First-principles data

initially bare Al(110), then modified (added F: 8.9 per nm²), recoil ejection of AlF from the surface, kick along the outward normal to the group AlF as a whole, which has 4 Al-F and 1 Al-Al bonds to the surface and whose Al lies 1.43 Å below the highest atom, 0.90 nm² cell at 0 K, one trajectory after a recoil of 11.63 eV by r2SCAN molecular dynamics → kinetic energy of the AlF along the normal (at 83.23 fs) 1.44 eV, kinetic energy of the AlF along the normal (at 106.87 fs) 0.95 eV, kinetic energy of the AlF along the normal (at 136.94 fs) 0.44 eV, kinetic energy of the AlF along the normal (at 190.98 fs) 0.11 eV, kinetic energy of the AlF along the normal (at 262.85 fs) 0.07 eV